Relaxed structures from a DFT study of a Si dangling bond (backed by three Si, a centre of the Pb family) near the interface of SiO2 on Si(001)

They can include metastable forms and reference structures, such as a clean host or a free molecule. Learned potentials proposed many of the starting structures, and made any amorphous part.

A reaction's end (FH7O86Si166), relaxed in r2SCAN:
260
Lattice="12.1738 0 0 0 12.1738 0 -0.3008 0.1299 29.8115" pbc="T T T"
O 0.973 8.325 0.001
O 5.978 6.07 0.102
Si 9.365 11.249 0.109
O 3.811 1.387 0.212
Si 2.467 8.949 0.407
Si 2.261 0.921 0.541
O 10.423 10.088 0.476
Si 4.489 5.551 0.636
Si 11.735 7.678 0.636
Si 7.119 10.566 0.627
Si 5.29 1.918 0.7
Si 11.911 3.91 0.729
Si 7.463 6.618 0.68
Si 9.563 3.283 0.892
O 9.884 0.305 1.01
Si 2.325 10.981 1.683
Si 3.523 7.339 1.823
Si 6.117 0.078 1.924
Si 1.117 2.435 1.947
Si 7.206 8.591 1.934
Si 10.912 9.433 1.923
Si 8.416 4.964 2.036
Si 12.106 5.867 1.984
Si 4.824 3.736 2.069
Si 9.665 1.394 2.217
Si 4.176 11.561 3.147
Si 5.327 8.011 3.241
Si 0.517 10.419 3.165
Si 2.92 3.142 3.314
Si 1.768 6.642 3.259
Si 9.043 9.095 3.33
Si 7.807 0.69 3.432
Si 11.584 1.784 3.449
Si 6.645 4.284 3.41
Si 10.25 5.555 3.386
Si 1.126 8.551 4.543
Si 3.547 1.222 4.561
Si 5.994 6.18 4.641
Si 4.752 9.806 4.629
Si 10.877 3.68 4.694
Si 2.366 4.92 4.722
Si 8.444 10.963 4.669
Si -0.047 12.112 4.723
Si 7.206 2.482 4.787
Si 9.654 7.344 4.759
Si 1.781 0.613 6.018
Si 5.332 1.838 6.02
Si 0.522 4.31 6.046
Si 4.203 5.532 6.038
Si 11.523 7.974 6.019
Si 2.93 9.159 5.973
Si 6.595 10.372 6.009
Si 10.262 11.559 6.047
Si 9.064 3.074 6.078
Si 7.801 6.738 6.058
Si 9.668 1.231 7.398
Si 1.143 2.46 7.367
Si 4.776 3.68 7.381
Si 8.427 4.905 7.412
Si -0.074 6.139 7.391
Si 3.568 7.357 7.378
Si 7.202 8.563 7.406
Si 10.878 9.758 7.418
Si 2.357 10.97 7.38
Si 5.986 12.199 7.378
Si 7.82 0.643 8.736
Si 11.493 1.864 8.741
Si 2.956 3.083 8.739
Si 10.267 5.527 8.747
Si 1.754 6.73 8.746
Si 4.173 11.578 8.746
Si 6.598 4.276 8.758
Si 5.388 7.943 8.768
Si 9.037 9.15 8.769
Si 0.53 10.398 8.757
Si -0.075 0.06 10.112
Si 3.563 1.252 10.09
Si 7.23 2.464 10.117
Si 10.893 3.698 10.105
Si 2.372 4.904 10.112
Si 5.985 6.097 10.134
Si 9.626 7.31 10.13
Si 1.123 8.552 10.092
Si 4.784 9.772 10.116
Si 8.43 11.001 10.102
Si 11.468 7.934 11.444
Si 2.95 9.141 11.442
Si 10.257 11.637 11.449
Si 1.746 0.666 11.476
Si 5.389 1.852 11.45
Si 9.058 3.112 11.47
Si 0.563 4.285 11.468
Si 4.168 5.498 11.523
Si 7.811 6.681 11.513
Si 6.605 10.4 11.467
Si 5.995 0.058 12.834
Si 9.676 1.305 12.82
Si -0.056 6.112 12.797
Si 7.179 8.55 12.794
Si 10.832 9.778 12.755
Si 2.333 10.967 12.765
Si 1.188 2.49 12.883
Si 4.809 3.644 12.859
Si 8.442 4.87 12.931
Si 3.532 7.352 12.856
Si 8.992 9.214 14.104
Si 0.498 10.332 14.082
Si 4.137 11.556 14.134
Si 7.827 0.763 14.168
Si 11.499 1.91 14.2
Si 10.353 5.518 14.199
Si 1.708 6.719 14.225
Si 5.373 7.964 14.184
Si 3.042 3.029 14.286
Si 6.578 4.224 14.301
Si 9.719 7.43 15.425
Si 8.366 11.072 15.429
Si -0.108 12.16 15.405
Si 5.971 6.15 15.529
Si 3.58 1.111 15.626
Si 10.93 3.702 15.639
Si 2.462 4.926 15.569
Si 1.048 8.559 15.558
Si 4.768 9.779 15.554
Si 7.163 2.397 15.779
Si 7.959 6.61 16.655
Si 10.273 11.454 16.714
Si 1.76 0.114 16.798
Si 2.825 9.366 16.832
Si 6.442 10.915 16.773
Si 8.916 3.563 16.916
Si 0.68 4.329 16.931
Si 11.249 8.484 16.885
Si 5.537 1.028 16.985
Si 4.23 5.601 16.999
O 8.418 5.109 17.09
O 10.732 9.979 17.261
O 2.317 10.839 17.326
O 0.385 5.782 17.605
H 4.555 4.33 17.687
H 10.029 0.177 17.876
O 7.868 7.629 17.929
O 1.235 0.777 18.192
O 1.077 3.37 18.201
O 3.06 8.458 18.193
O 6.893 10.162 18.176
O 11.369 7.875 18.397
O 9.303 3.145 18.454
F 6.571 3.878 18.584
Si 4.129 7.314 18.657
Si 7.03 8.677 18.818
Si 11.732 6.38 18.855
O 5.537 8.074 18.945
Si 1.583 2.092 19.047
O 10.384 5.531 19.057
Si 4.59 1.281 19.183
O 3.199 2.144 19.247
H 6.218 3.249 19.2
Si 9.713 4.186 19.635
O 4.339 11.979 19.829
O 3.732 6.728 20.145
O 5.629 2.108 20.168
O 0.476 6.379 20.167
O 7.815 8.822 20.221
O 0.806 1.972 20.463
O 10.824 3.451 20.516
O 8.467 4.645 20.527
H 2.124 10.987 20.596
O 6.101 5.745 20.82
O 10.591 0.894 21.129
O 7.994 1.456 21.068
H 2.426 8.004 21.143
O 8.739 11.141 21.14
Si 3.449 11.372 21.072
Si 11.558 2.206 21.197
Si 4.724 6.368 21.397
Si 6.553 2.008 21.521
Si 8.122 9.7 21.544
Si 9.121 0.444 21.648
Si 7.284 4.93 21.554
Si 0.562 6.949 21.672
O 4.195 10.095 21.72
O 1.747 8.036 21.825
O 6.704 3.508 22.095
O 11.334 7.65 22.053
O 3.324 0.356 22.201
O 5.078 7.708 22.217
O 4.02 5.243 22.318
O 6.724 9.845 22.335
O 9.191 9.013 22.522
O 5.843 1.052 22.619
O 0.78 5.662 22.633
Si 5.243 9.265 22.614
O 11.791 2.632 22.741
O 7.761 5.814 22.825
Si 4.318 1.132 23.204
O 3.905 2.686 23.157
O 9.977 4.556 23.213
Si 10.4 8.227 23.222
O 9.029 0.558 23.262
Si 3.887 4.234 23.576
Si 11.014 3.501 23.866
Si 8.971 5.635 23.884
O 9.759 7.024 24.107
Si 1.084 5.304 24.171
O 11.288 9.148 24.224
O 4.99 9.428 24.213
O 2.467 4.501 24.283
O 11.29 0.218 24.464
Si 9.848 0.931 24.596
O 4.239 0.449 24.675
O -0.077 4.322 24.743
O 5.056 4.503 24.671
O 10.114 2.514 24.773
O 1.151 6.67 25.014
O 1.695 11.98 24.962
O 4.802 7.042 25.135
O 8.428 5.096 25.297
Si 5.439 8.492 25.462
O 7.066 8.475 25.607
Si 0.219 12.146 25.608
Si 11.181 9.368 25.835
Si 3.086 12.266 25.758
O 9.048 0.436 25.886
Si 4.954 5.606 25.855
O 9.589 9.415 26.098
O -0.243 10.741 26.306
Si 1.126 7.37 26.469
O 2.266 8.519 26.499
O 0.313 1.31 26.56
O 11.869 8.123 26.631
Si 8.074 9.252 26.621
O 2.909 1.384 26.729
O 6.291 5.738 26.741
O 3.325 10.995 26.721
Si 7.757 5.062 26.758
O 3.687 5.227 26.764
O 7.453 10.738 26.814
O 4.825 8.957 26.892
O 7.451 3.54 27.187
Si 8.271 12.084 27.18
Si 3.329 9.471 27.256
Si 1.556 1.919 27.455
O 1.752 3.539 27.613
O 1.392 6.197 27.575
O 7.261 1.022 27.757
Si 2.482 4.995 27.806
O 8.73 5.858 27.785
O 8.17 8.46 28.025
Si 7.28 2.502 28.405
O 9.323 11.724 28.354
Si 8.739 7.147 28.803
O 3.019 9.384 28.844
O 1.268 1.202 28.881
H -0.162 4.28 29.131
O 5.887 2.604 29.241
H 6.031 10.479 29.196
O 8.557 2.783 29.349
O 3.16 5.153 29.271
O 10.271 7.421 29.325

A reaction's end (FH7O86Si166), relaxed in r2SCAN:
260
Lattice="12.1738 0 0 0 12.1738 0 -0.3008 0.1299 29.8115" pbc="T T T"
O 0.975 8.328 0
O 5.979 6.067 0.102
Si 9.366 11.25 0.107
O 3.817 1.388 0.209
Si 2.47 8.952 0.404
Si 2.267 0.924 0.536
O 10.425 10.089 0.474
Si 4.49 5.55 0.641
Si 11.736 7.678 0.63
Si 7.122 10.564 0.626
Si 5.295 1.922 0.696
Si 11.915 3.908 0.729
Si 7.467 6.614 0.671
Si 9.567 3.283 0.891
O 9.884 0.305 1.009
Si 2.329 10.983 1.68
Si 3.526 7.34 1.823
Si 6.12 0.078 1.921
Si 1.122 2.433 1.947
Si 7.211 8.587 1.929
Si 10.915 9.432 1.919
Si 8.421 4.963 2.034
Si 12.11 5.868 1.98
Si 4.828 3.734 2.071
Si 9.668 1.393 2.216
Si 4.181 11.559 3.144
Si 5.333 8.008 3.239
Si 0.521 10.416 3.162
Si 2.925 3.138 3.315
Si 1.772 6.639 3.257
Si 9.047 9.091 3.328
Si 7.811 0.686 3.431
Si 11.588 1.78 3.447
Si 6.65 4.281 3.41
Si 10.255 5.553 3.384
Si 1.13 8.548 4.54
Si 3.551 1.218 4.561
Si 5.999 6.177 4.641
Si 4.758 9.802 4.627
Si 10.882 3.676 4.691
Si 2.37 4.916 4.721
Si 8.447 10.959 4.667
Si -0.043 12.108 4.721
Si 7.21 2.478 4.787
Si 9.658 7.341 4.757
Si 1.785 0.606 6.017
Si 5.337 1.831 6.02
Si 0.526 4.303 6.045
Si 4.207 5.526 6.037
Si 11.528 7.969 6.018
Si 2.935 9.154 5.971
Si 6.601 10.366 6.01
Si 10.266 11.554 6.046
Si 9.07 3.069 6.077
Si 7.807 6.733 6.057
Si 9.674 1.225 7.397
Si 1.147 2.452 7.367
Si 4.78 3.673 7.38
Si 8.433 4.899 7.411
Si -0.069 6.132 7.389
Si 3.572 7.351 7.376
Si 7.21 8.556 7.408
Si 10.883 9.753 7.418
Si 2.362 10.962 7.38
Si 5.99 12.191 7.378
Si 7.826 0.635 8.733
Si 11.498 1.853 8.743
Si 2.96 3.075 8.739
Si 10.274 5.517 8.746
Si 1.758 6.722 8.746
Si 4.176 11.569 8.748
Si 6.604 4.268 8.756
Si 5.393 7.935 8.766
Si 9.047 9.14 8.772
Si 0.535 10.39 8.757
Si -0.071 0.049 10.117
Si 3.565 1.242 10.092
Si 7.235 2.455 10.114
Si 10.9 3.689 10.106
Si 2.375 4.895 10.111
Si 5.99 6.088 10.131
Si 9.64 7.298 10.134
Si 1.127 8.543 10.092
Si 4.789 9.761 10.116
Si 8.437 10.993 10.1
Si 5.395 1.841 11.448
Si 2.952 9.131 11.442
Si 1.75 0.656 11.482
Si 9.064 3.099 11.466
Si 0.571 4.271 11.473
Si 4.173 5.488 11.519
Si 7.817 6.672 11.508
Si 11.482 7.917 11.456
Si 6.612 10.392 11.463
Si 10.261 11.621 11.454
Si 9.683 1.293 12.821
Si -0.033 6.094 12.813
Si 7.191 8.542 12.787
Si 10.833 9.758 12.762
Si 2.339 10.955 12.768
Si 5.998 12.219 12.831
Si 1.191 2.478 12.894
Si 4.809 3.633 12.853
Si 8.446 4.858 12.922
Si 3.534 7.339 12.854
Si 8.993 9.191 14.118
Si 0.501 10.316 14.08
Si 4.144 11.547 14.138
Si 7.833 0.743 14.161
Si 11.499 1.9 14.212
Si 10.356 5.506 14.191
Si 5.373 7.976 14.165
Si 3.056 3.002 14.292
Si 6.58 4.215 14.287
Si 1.741 6.689 14.253
Si 9.722 7.398 15.44
Si 8.375 11.059 15.432
Si -0.098 12.143 15.407
Si 5.987 6.164 15.492
Si 3.594 1.092 15.639
Si 10.924 3.707 15.643
Si 2.503 4.88 15.609
Si 1.054 8.542 15.555
Si 4.783 9.776 15.556
Si 7.154 2.38 15.755
Si 7.95 6.589 16.667
Si 10.285 11.436 16.717
Si 1.769 0.088 16.803
Si 2.835 9.344 16.816
Si 6.453 10.92 16.781
Si 8.891 3.546 16.895
Si 0.683 4.306 16.939
Si 11.256 8.462 16.884
Si 5.548 1.034 17.004
Si 4.313 5.573 17.02
O 8.294 5.058 17.136
O 10.739 9.957 17.258
O 2.33 10.812 17.323
O 0.427 5.761 17.629
F 4.83 4.244 17.799
H 10.041 0.154 17.882
O 7.851 7.61 17.937
O 1.221 0.73 18.194
O 1.031 3.308 18.183
O 3.064 8.407 18.157
O 6.915 10.157 18.177
O 9.238 3.098 18.435
O 11.355 7.84 18.39
Si 4.148 7.306 18.675
Si 11.715 6.343 18.846
Si 7.037 8.678 18.829
Si 1.567 2.05 19.043
O 10.374 5.468 18.98
O 5.536 8.097 18.966
Si 4.618 1.324 19.2
O 3.179 2.11 19.221
Si 9.68 4.147 19.599
O 4.374 11.995 19.815
O 5.602 2.143 20.198
O 0.405 6.346 20.192
O 3.728 6.742 20.162
O 7.826 8.815 20.231
O 0.774 1.93 20.449
O 8.415 4.638 20.446
O 10.785 3.424 20.493
H 1.977 4.509 20.497
H 2.578 4.093 20.618
H 2.144 11.027 20.565
O 6.087 5.745 20.789
Si 3.471 11.399 21.05
O 10.576 0.88 21.142
O 7.99 1.48 21.071
H 2.411 7.969 21.12
O 8.717 11.153 21.118
Si 11.537 2.191 21.187
Si 4.733 6.38 21.408
Si 6.542 2.041 21.509
Si 7.275 4.934 21.525
Si 8.114 9.715 21.545
Si 9.096 0.449 21.648
Si 0.524 6.965 21.677
O 4.185 10.104 21.709
O 1.71 8.054 21.776
O 6.72 3.531 22.117
O 11.305 7.68 22.054
O 3.347 0.375 22.188
O 5.099 7.725 22.21
O 6.713 9.871 22.326
O 4.055 5.276 22.364
O 9.177 9.052 22.546
O 5.862 1.087 22.64
Si 5.237 9.285 22.605
O 11.78 2.651 22.72
O 0.757 5.699 22.656
O 7.78 5.847 22.766
Si 4.333 1.15 23.202
O 3.899 2.702 23.166
O 9.973 4.578 23.203
Si 10.382 8.251 23.236
O 9.011 0.536 23.264
Si 3.889 4.244 23.599
Si 11.001 3.511 23.851
Si 8.956 5.654 23.862
O 9.74 7.042 24.112
Si 1.071 5.314 24.184
O 11.286 9.156 24.236
O 4.984 9.439 24.206
O 2.459 4.52 24.285
O 11.286 0.236 24.46
Si 9.836 0.935 24.587
O 4.237 0.459 24.671
O 10.09 2.523 24.744
O -0.088 4.317 24.74
O 5.045 4.497 24.712
O 1.131 6.668 25.045
O 1.689 11.996 24.959
O 4.812 7.048 25.129
O 8.381 5.114 25.264
Si 5.436 8.504 25.455
O 7.063 8.489 25.605
Si 0.214 12.164 25.605
Si 11.177 9.386 25.846
Si 3.082 12.278 25.751
O 9.051 0.447 25.889
Si 4.946 5.622 25.873
O 9.584 9.433 26.104
O -0.248 10.761 26.309
Si 1.113 7.381 26.492
O 2.259 8.524 26.507
O 0.31 1.327 26.559
Si 8.069 9.264 26.622
O 2.907 1.396 26.724
Si 7.749 5.076 26.743
O 11.861 8.145 26.651
O 3.315 11.005 26.716
O 3.668 5.273 26.777
O 6.28 5.749 26.765
O 7.446 10.75 26.816
O 4.819 8.968 26.884
O 7.459 3.552 27.182
Si 8.27 12.094 27.179
Si 3.325 9.482 27.253
Si 1.555 1.932 27.451
O 1.749 3.553 27.61
O 1.376 6.213 27.607
O 7.263 1.034 27.756
Si 2.47 5.012 27.819
O 8.738 5.875 27.754
O 8.167 8.471 28.026
Si 7.284 2.515 28.4
O 9.321 11.729 28.353
Si 8.741 7.15 28.789
O 3.023 9.393 28.843
O 1.272 1.213 28.878
H -0.159 4.275 29.131
O 5.892 2.615 29.24
H 6.033 10.477 29.195
O 8.562 2.792 29.345
O 3.155 5.149 29.283
O 10.271 7.422 29.32

A reaction's end (FH7O86Si166), relaxed in r2SCAN:
260
Lattice="12.1738 0 0 0 12.1738 0 -0.3008 0.1299 29.8115" pbc="T T T"
O 0.978 8.327 0.001
O 5.978 6.06 0.104
Si 9.373 11.25 0.096
O 3.815 1.387 0.205
Si 2.47 8.959 0.402
Si 2.266 0.921 0.535
O 10.431 10.09 0.466
Si 4.489 5.546 0.643
Si 11.742 7.674 0.635
Si 7.128 10.563 0.62
Si 5.294 1.919 0.695
Si 11.916 3.908 0.731
Si 7.467 6.607 0.674
Si 9.569 3.279 0.894
O 9.889 0.304 1.002
Si 2.331 10.983 1.685
Si 3.53 7.343 1.819
Si 6.124 0.075 1.917
Si 1.124 2.432 1.946
Si 7.215 8.585 1.926
Si 10.917 9.434 1.914
Si 8.423 4.959 2.037
Si 12.116 5.866 1.985
Si 4.83 3.73 2.073
Si 9.673 1.387 2.214
Si 4.185 11.558 3.145
Si 5.337 8.008 3.237
Si 0.522 10.416 3.163
Si 2.927 3.135 3.315
Si 1.778 6.64 3.258
Si 9.051 9.091 3.324
Si 7.814 0.683 3.428
Si 11.592 1.777 3.446
Si 6.653 4.277 3.412
Si 10.259 5.551 3.385
Si 1.134 8.547 4.541
Si 3.555 1.216 4.562
Si 6.003 6.176 4.639
Si 4.763 9.801 4.627
Si 10.886 3.674 4.691
Si 2.376 4.915 4.72
Si 8.451 10.957 4.666
Si -0.039 12.106 4.723
Si 7.215 2.474 4.786
Si 9.663 7.341 4.756
Si 1.79 0.605 6.019
Si 5.341 1.83 6.019
Si 0.531 4.302 6.044
Si 4.213 5.525 6.037
Si 11.532 7.968 6.018
Si 2.941 9.153 5.971
Si 6.605 10.365 6.01
Si 10.27 11.553 6.046
Si 9.075 3.066 6.076
Si 7.812 6.732 6.055
Si 9.679 1.225 7.398
Si 1.152 2.452 7.368
Si 4.786 3.673 7.379
Si 8.438 4.897 7.409
Si -0.063 6.131 7.389
Si 3.579 7.35 7.376
Si 7.216 8.555 7.407
Si 10.888 9.752 7.419
Si 2.368 10.962 7.382
Si 5.995 12.191 7.378
Si 7.831 0.635 8.734
Si 11.503 1.854 8.744
Si 2.966 3.075 8.738
Si 10.279 5.515 8.744
Si 1.765 6.721 8.745
Si 4.183 11.569 8.749
Si 6.609 4.268 8.755
Si 5.401 7.933 8.766
Si 9.051 9.139 8.773
Si 0.541 10.389 8.758
Si -0.063 0.05 10.117
Si 3.573 1.245 10.092
Si 7.241 2.457 10.114
Si 10.906 3.691 10.108
Si 2.382 4.895 10.112
Si 5.997 6.087 10.133
Si 9.644 7.294 10.132
Si 1.135 8.541 10.091
Si 4.797 9.76 10.115
Si 8.441 10.994 10.1
Si 5.401 1.846 11.45
Si 11.489 7.909 11.449
Si 2.962 9.13 11.44
Si 1.758 0.66 11.482
Si 9.068 3.105 11.467
Si 0.578 4.274 11.475
Si 4.179 5.489 11.522
Si 7.824 6.67 11.512
Si 6.618 10.392 11.466
Si 10.268 11.621 11.451
Si 10.838 9.749 12.748
Si 9.689 1.297 12.814
Si -0.023 6.096 12.819
Si 7.195 8.541 12.789
Si 2.348 10.956 12.762
Si 5.999 12.222 12.832
Si 1.202 2.483 12.896
Si 4.82 3.637 12.86
Si 8.455 4.861 12.934
Si 3.542 7.341 12.856
Si 9.007 9.18 14.11
Si 0.508 10.303 14.06
Si 4.144 11.553 14.143
Si 7.841 0.744 14.154
Si 11.505 1.902 14.204
Si 10.371 5.502 14.204
Si 5.381 7.973 14.171
Si 3.065 3.014 14.3
Si 6.583 4.231 14.302
Si 1.751 6.693 14.259
Si 9.734 7.398 15.449
Si 8.39 11.054 15.412
Si -0.104 12.128 15.369
Si 5.979 6.176 15.521
Si 3.584 1.098 15.649
Si 2.529 4.897 15.619
Si 1.065 8.551 15.555
Si 4.782 9.776 15.554
Si 10.951 3.699 15.656
Si 7.173 2.383 15.753
Si 7.958 6.591 16.675
Si 10.292 11.435 16.702
Si 1.733 0.093 16.789
Si 2.836 9.368 16.827
Si 6.476 10.898 16.758
Si 8.911 3.547 16.899
Si 0.722 4.306 16.95
Si 11.27 8.469 16.889
Si 5.572 1.002 16.977
O 8.302 5.055 17.13
Si 4.314 5.583 17.063
O 10.746 9.963 17.261
O 2.33 10.84 17.338
O 0.423 5.756 17.628
H 4.846 4.343 17.697
H 10.048 0.169 17.854
O 7.879 7.6 17.959
O 1.083 0.744 18.139
O 1.13 3.331 18.198
O 3.064 8.437 18.168
O 6.952 10.154 18.157
O 9.25 3.114 18.446
O 11.392 7.853 18.396
Si 4.141 7.335 18.701
Si 7.053 8.679 18.826
Si 11.729 6.349 18.851
O 5.548 8.111 18.934
Si 1.546 2.008 19.023
O 10.364 5.504 18.978
Si 4.643 1.197 19.172
O 3.156 1.871 19.168
Si 9.68 4.183 19.599
O 4.517 11.897 19.865
F 3.704 4.258 20.062
O 5.503 2.175 20.192
H 4.321 3.561 20.169
O 0.417 6.324 20.195
O 3.724 6.886 20.227
O 7.813 8.827 20.242
O 0.77 1.956 20.443
O 8.4 4.662 20.436
O 10.791 3.476 20.501
H 2.212 11.01 20.506
O 6.055 5.749 20.798
O 7.932 1.453 21.007
O 10.546 0.928 21.097
O 8.74 11.158 21.117
Si 3.513 11.369 21.062
Si 11.528 2.224 21.177
H 2.41 7.959 21.16
Si 4.722 6.419 21.441
Si 6.51 2.041 21.483
Si 7.258 4.949 21.516
Si 9.078 0.473 21.614
Si 8.121 9.729 21.55
Si 0.527 6.94 21.681
O 1.683 8.058 21.788
O 4.172 10.094 21.797
O 3.339 0.397 22.142
O 6.701 3.53 22.076
O 11.293 7.629 22.064
O 5.178 7.739 22.246
O 6.73 9.919 22.344
O 4.036 5.373 22.457
O 9.184 9.048 22.539
O 5.841 1.09 22.616
O 11.761 2.648 22.721
O 0.782 5.672 22.655
Si 5.274 9.294 22.652
O 7.76 5.837 22.772
O 3.907 2.736 23.113
O 8.996 0.6 23.229
Si 4.308 1.174 23.173
O 9.955 4.574 23.206
Si 10.378 8.233 23.234
Si 3.878 4.262 23.616
Si 10.988 3.512 23.855
Si 8.939 5.65 23.867
O 9.716 7.04 24.117
Si 1.071 5.298 24.191
O 11.286 9.137 24.232
O 2.444 4.479 24.316
O 5.025 9.441 24.251
O 11.257 0.229 24.456
O 4.203 0.484 24.64
Si 9.815 0.945 24.574
O -0.105 4.32 24.744
O 5.035 4.473 24.739
O 10.086 2.526 24.76
O 1.667 12.001 24.94
O 1.136 6.657 25.046
O 4.818 7.036 25.154
O 8.364 5.109 25.267
Si 5.45 8.485 25.49
O 7.076 8.454 25.643
Si 0.194 12.161 25.595
Si 3.064 12.276 25.729
Si 11.18 9.374 25.84
O 9.012 0.439 25.86
Si 4.943 5.607 25.894
O 9.588 9.425 26.105
O -0.251 10.753 26.297
Si 1.115 7.368 26.493
O 2.265 8.507 26.512
O 0.295 1.319 26.558
O 11.865 8.137 26.649
Si 8.08 9.253 26.64
O 2.892 1.38 26.719
O 3.317 10.99 26.672
Si 7.747 5.068 26.753
O 3.661 5.265 26.793
O 6.274 5.729 26.791
O 7.447 10.736 26.822
O 4.823 8.956 26.913
O 7.471 3.54 27.184
Si 3.324 9.48 27.249
Si 8.264 12.088 27.172
Si 1.544 1.92 27.45
O 1.742 3.54 27.616
O 1.366 6.201 27.61
O 7.259 1.025 27.76
Si 2.46 5 27.829
O 8.74 5.873 27.755
O 8.188 8.476 28.051
O 9.327 11.733 28.34
Si 7.284 2.507 28.404
Si 8.748 7.141 28.799
O 3.009 9.421 28.838
O 1.267 1.199 28.878
H -0.16 4.276 29.133
O 5.89 2.613 29.238
H 6.035 10.475 29.192
O 3.145 5.14 29.294
O 10.279 7.406 29.328
O 8.56 2.783 29.352
